Computed values

crystal	space group	experimental value	theory	calculated Eg [eV]
CdS	P63/mmc	CdS (wurtzite, zincblende): band gap = 2.42 eV (300 K, direct)	HSEsol	1.39